Simulation summary

[r²SCAN shifted to the HSE06 gap] SrMgSi in Pnma: refractive index n (λ → ∞) = 3.97, high-frequency dielectric constant = 15.8, refractive index at a wavelength of 589 nm = 4.40, static electronic birefringence = 0.294, birefringence (λ = 589 nm) = 0.386, direct-transition absorption onset at α = 1 × 10⁴ cm⁻¹ = 0.59 eV
[r²SCAN shifted to the HSE06 gap] half-Heusler TiCoAs in #216: refractive index n (λ → ∞) = 3.99, high-frequency dielectric constant = 16.0, refractive index at a wavelength of 589 nm = 4.84, direct-transition absorption onset at α = 1 × 10⁴ cm⁻¹ = 2.70 eV, theoretical absorption threshold measured from the band-gap energy = 0.95 eV, direct-transition absorption onset at α = 10 × 10⁴ cm⁻¹ = 2.71 eV
[r²SCAN+rVV10 shifted to the HSE06 gap] cubic perovskite cesium tin iodide: refractive index n (λ → ∞) = 2.93, high-frequency dielectric constant = 8.59, refractive index at a wavelength of 589 nm = 2.77, direct-transition absorption onset at α = 1 × 10⁴ cm⁻¹ = 0.55 eV, theoretical absorption threshold measured from the band-gap energy = 0.06 eV, direct-transition absorption onset at α = 10 × 10⁴ cm⁻¹ = 1.54 eV
[r²SCAN shifted to the HSE06 gap] K2PbCr2O8 in #166: refractive index n (λ → ∞) = 2.08, high-frequency dielectric constant = 4.34, refractive index at a wavelength of 589 nm = 2.18, static electronic birefringence = 0.055, birefringence (λ = 589 nm) = 0.089, Abbe number = 15
[r²SCAN+rVV10 shifted to the HSE06 gap] YBiO2Br2 in #99: refractive index n (λ → ∞) = 2.24, high-frequency dielectric constant = 5.00, refractive index at a wavelength of 589 nm = 2.31, static electronic birefringence = 0.127, birefringence (λ = 589 nm) = 0.142, Abbe number = 22
[r²SCAN shifted to the HSE06 gap + SOC] Ba2SrBi6Ta6O27 in #71: refractive index n (λ → ∞) = 2.28, high-frequency dielectric constant = 5.22, refractive index at a wavelength of 589 nm = 2.37, static electronic birefringence = 0.069, birefringence (λ = 589 nm) = 0.077, Abbe number = 21
[r²SCAN shifted to the HSE06 gap + SOC] Cs3Au2Br in #123: refractive index n (λ → ∞) = 2.19, high-frequency dielectric constant = 4.81, refractive index at a wavelength of 589 nm = 2.47, static electronic birefringence = 0.040, birefringence (λ = 589 nm) = 0.133, direct-transition absorption onset at α = 1 × 10⁴ cm⁻¹ = 2.30 eV
[r²SCAN shifted to the HSE06 gap + SOC] Fr2PoCl6 in #225: refractive index n (λ → ∞) = 1.98, high-frequency dielectric constant = 3.92, refractive index at a wavelength of 589 nm = 2.09, Abbe number = 9.4, direct-transition absorption onset at α = 1 × 10⁴ cm⁻¹ = 3.33 eV, theoretical absorption threshold measured from the band-gap energy = 0.31 eV